Ru₂HfY in Fm3̄m, #225 was studied in r2SCAN, where its shear modulus equals 75 GPa and its Young's modulus E equals 194 GPa. Within r2SCAN, Mo₂TaO₆ in P4₂/mnm, #136 is found to have a shear modulus of 96 GPa and a Young's modulus E of 253 GPa. Within r2SCAN+rVV10, In₈Sc₇CdTe₁₆ in C2/m, #12 is found to have a shear modulus of 24 GPa and a Young's modulus E of 59 GPa. Ru₂LaGe₂ in I4/mmm, #139 was studied in r2SCAN, where its shear modulus equals 66 GPa and its Young's modulus E equals 168 GPa. Within r2SCAN, Mo₃Al₃TlO₁₁ in P6₃mc, #186 is found to have a shear modulus of 112 GPa and a Young's modulus E of 280 GPa. AlGaO₃ in R3c, #161 was studied in r2SCAN, where its shear modulus equals 132 GPa and its Young's modulus E equals 336 GPa. Ti₁₅SiO₃₂ in P1, #1 was studied in r2SCAN+U, where its shear modulus equals 67 GPa and its Young's modulus E equals 180 GPa. Cd₁₀GdNaO₈S₄ in P1, #1 was studied in r2SCAN, where its shear modulus equals 13 GPa and its Young's modulus E equals 38 GPa. Within r2SCAN+rVV10, SnMg₂I₆ in P3̄1m, #162 is found to have a shear modulus of 9 GPa and a Young's modulus E of 22 GPa. Within r2SCAN, Mn5Bi in P4/nmm is found to have a shear modulus of 16 GPa and a Young's modulus E of 41 GPa. MgScZr3CN4 in Imm2 was studied in r2SCAN, where its shear modulus equals 165 GPa and its Young's modulus E equals 396 GPa. Within r2SCAN, RhScGe in P6̄2m, #189 is found to have a shear modulus of 52 GPa and a Young's modulus E of 138 GPa. Gd₃GeO₅N in Cmc2₁, #36 was studied in r2SCAN, where its shear modulus equals 65 GPa and its Young's modulus E equals 170 GPa. Within PBEsol, Ti₇S₈ in Amm2, #38 is found to have a shear modulus of 89 GPa and a Young's modulus E of 214 GPa. Within r2SCAN, Cu₂Li₂SiTe₃Se in Pnma, #62 is found to have a shear modulus of 21 GPa and a Young's modulus E of 54 GPa. Within r2SCAN, AlSi₁₀C₁₂P in P3, #143 is found to have a shear modulus of 196 GPa and a Young's modulus E of 455 GPa. Within r2SCAN, Hf₂BSb in P6₃/mmc, #194 is found to have a shear modulus of 71 GPa and a Young's modulus E of 180 GPa. Within r2SCAN+U+rVV10, ScNi₂LiO₄ in Cmmm, #65 is found to have a shear modulus of 98 GPa and a Young's modulus E of 246 GPa. Within r2SCAN, Hf₂LaNaS₆ in C2/m, #12 is found to have a shear modulus of 18 GPa and a Young's modulus E of 44 GPa. Within r2SCAN, Pd₇Ca in P6₃/mmc, #194 is found to have a shear modulus of 43 GPa and a Young's modulus E of 118 GPa. Within r2SCAN+rVV10, VNa₃Se₄ in Pna2₁, #33 is found to have a shear modulus of 11 GPa and a Young's modulus E of 29 GPa. Within r2SCAN, BeMn₁₅Ca₈P₁₆ in P1, #1 is found to have a shear modulus of 47 GPa and a Young's modulus E of 114 GPa. Within r2SCAN+rVV10, WTa₃NS in P4mm, #99 is found to have a shear modulus of 103 GPa and a Young's modulus E of 267 GPa. Ac₂B₁₅ in R3̄m, #166 was studied in r2SCAN, where its shear modulus equals 138 GPa and its Young's modulus E equals 324 GPa.